DFT results

1. La-Zn-Ga compound La₅Zn₅Ga₂ (space group C2/m, No. 12): DFT-r2SCAN real part of the relative permittivity at 633 nm -3.5, imaginary dielectric function ε2(633 nm) 20